Compound & Space group & System & Functional & Calculated E_gap [eV] \\
\hline
Cd5Hg7S10Se2 & Pm & - & B3LYP & 0.96 \\
NaNpCO5 & Pmn2_1, orthorhombic & - & HISS & 5.69 \\
Cd2HgTe3 & - & (100)-oriented film, film thickness ca. 14 Å, Miller–Bravais indices {11-20} in the underlying hexagonal lattice & DFT (r2SCAN) & 1.35 \\
Sr2OTe & Cmcm, orthorhombic & - & r2SCAN0 & 3.23 \\